Within optB88-vdW, C5H7N11O6 (space group P-1) (at 1 GPa) (remark: doubtful) is found to have an average electron effective mass of 5.06 m_e.
Within r²SCAN, a two-dimensional structure of Nb$_{2}$S$_{3}$Te (-1.6% uniaxial strain along a shortest lattice vector) is found to have a calculated band gap of 0.00 eV.
Ba$_{2}$CuPt$_{3}$Sn$_{4}$ (space group P$\bar{4}$m2) (+4.5% uniaxial strain along [001], other dimensions held) was studied in HISS+SOC, where its electronic DOS in a window of about ±0.2 eV centered on the Fermi energy equals 0.416 states/eV per atom.
Within r²SCAN, AgAu$_{4}$Sb (space group C2/m) is found to have an electronic DOS in a window of about ±0.2 eV centered on the Fermi energy of 0.298 states/eV per atom.
platinum(II) sulfide (space group P4$_{2}$/mmc) (+1.5% biaxial strain in the (001) plane, other dimensions held) was studied in PET-OMAD-S (machine-learned potential), where its lowest zone-centre optic mode frequency (negative when imaginary) equals 99.08 cm-1.
Al$_{2}$AsGa$_{3}$P$_{4}$ (space group R3m) was studied in MS1, where its average electron effective mass equals 0.37 m_e.
STiZr$_{3}$ (space group Pm$\bar{3}$m) was studied in PBEsol+DMFT, where its highest long-lived on-site d-electron moment in the paramagnetic (PM) phase equals 0.521 μB, its largest instantaneous d-shell magnetic moment equals 1.744 μB and its quasiparticle mass enhancement equals 1.272.
Al$_{4}$As$_{2}$GaInSb$_{4}$ (space group Cm) was studied in r²SCAN, where its E$_{f}$ equals -0.31 eV/atom.
IrRh$_{8}$ (space group I4/mmm) (at 4 GPa) was studied in BEEF-vdW, where its electronic DOS in a window of about ±0.2 eV centered on the Fermi energy equals 1.261 states/eV per atom.
Within GGA-PBEsol, CoPd$_{2}$Y$_{2}$ (space group Immm) (at 15 GPa) (remark: doubtful) is found to have a unit-cell parameter b of 5.199 Å.
europium hydride chloride (space group P4/nmm) (+1% uniaxial strain along [110]) was studied in WC, where its maximum site-projected spin moment equals 6.828 μB.
TiMn2Ga (space group Fm-3m) was studied in SevenNet-0 (machine-learned potential), where its polycrystalline longitudinal sound velocity equals 5.872 km s⁻¹, its aggregate shear-wave velocity V$_{S}$ equals 2.852 km s⁻¹ and its Debye temperature (elastic) equals 403.7 K.
Within HSE, AgMg$_{3}$Y$_{4}$ (space group P4/mmm) (-1.5% biaxial strain in the (110) plane) is found to have a calculated band gap of 0.00 eV.
Within rVV10, Hf$_{3}$S$_{7}$SeV (space group P3m1) is found to have a magnetic moment of 0.09 Bohr magnetons per atom.
Within GFN1-xTB (tight binding), Al$_{4}$As$_{4}$InSb (space group I$\bar{4}$m2) (at 2 GPa) is found to have a volume per atom of 22.5 Å³ per atom.
Bi2InS4I (space group C2/m) was studied in GGA-PBEsol, where its average electron effective mass equals 0.35 m_e.
Within SOGGA, Co$_{4}$NiPt$_{3}$ (space group Pm) is found to have a magnetic moment of 1.10 Bohr magnetons per atom.
Ag$_{3}$Al$_{3}$ScZr$_{2}$ (space group Amm2) was studied in PET-MAD-S 1.6 (machine-learned potential), where its E$_{f}$ equals -0.32 eV/atom.
F$_{6}$NaRhSr (space group P312) (+2.4% biaxial strain in the (0001) plane, other dimensions held) was studied in TPSS, where its calculated lowest direct bandgap equals 2.403 eV.
Within AM05, Cu$_{4}$IrTi (space group F$\bar{4}$3m) is found to have an electronic DOS in a window of about ±0.2 eV centered on the Fermi energy of 0.776 states/eV per atom.
Au$_{3}$Lu$_{2}$Y (space group P4/mmm) was studied in GGA-PBEsol, where its volume per atom equals 21.5 Å³ per atom.
Within GGA-PBEsol, PdB2SiO6 (space group R-3) is found to have a volume per atom of 8.7 Å³ per atom.
CCr$_{5}$Ge$_{3}$ (space group P6$_{3}$/mcm) was studied in GGA-PBEsol, where its electronic DOS in a window of about ±0.4 eV centered on the Fermi energy equals 0.960 states/eV per atom, its spin polarization around the Fermi energy equals -0.17 % and its maximum site-projected spin moment equals 0.783 μB.
Within GGA-PBEsol, GeTaV (space group Imma) (-2.4% uniaxial strain along [100]) is found to have an electronic DOS in a window of about ±0.2 eV centered on the Fermi energy of 0.706 states/eV per atom, an elastic strain energy of 6.237 meV/atom and a uniaxial normal stress (compression negative) of -5.770 GPa.
Within LDA, IrSbU (space group F$\bar{4}$3m) is found to have a magnetic moment of 0.66 Bohr magnetons per atom.
Within MACE-MPA-0 (machine-learned potential), AlHf$_{2}$Zn (space group P4/mmm) is found to have a Debye temperature (elastic) of 293.5 K.
FeHf$_{5}$ (space group C2/m) (+1.5% uniaxial strain along [001], other dimensions held) was studied in r²SCAN, where its mean nearest-neighbor separation equals 2.768 Å, its minimum first-shell distance around Fe equals 2.554 Å and its largest Fe–ligand distance in the first coordination shell equals 2.554 Å.
F$_{6}$In$_{2}$Ti (space group P$\bar{3}$m1) (+1.6% uniaxial strain along [1-100]) was studied in GGA-PBEsol, where its elastic strain energy equals -0.136 meV/atom and its uniaxial normal stress (compression negative) equals -0.110 GPa.
CaO$_{8}$SrY$_{4}$ (space group Amm2) was studied in DD-r²SCANH, where its calculated lowest direct bandgap equals 5.786 eV.
Within HSE, Ta2Nb3Hg (space group Cmmm) is found to have an E$_{f}$ of 0.07 eV/atom.
C$_{18}$H$_{10}$Cl$_{2}$O$_{2}$Se$_{2}$ (space group P$\bar{1}$) (at 2 GPa) was studied in HSE06+D3 (remark: doubtful), where its average electron effective mass equals 4.43 m_e.
Within GGA-PBEsol, AlB2-type chromium diboride (remark: without LO-TO splitting) is found to have a top zone-centre optical mode of 947 cm-1.